Within r2SCAN with HSE06 band edges, a vacancy on the Ru sublattice (VRu) in marcasite-type ruthenium ditelluride [Pnnm, #58] (at the defect's most favorable μ limit) (remark: further charges may be stable) is found to have an E_form (EF at midgap) of 0.77 eV.
Within r²SCAN, dilute C substituting for S (C_S) in V5S4 [I4/m, #87] (remark: with a chemical potential of -2.64 eV for the replaced atom) is found to have an enthalpy of solution from the pure element of 0.04 eV.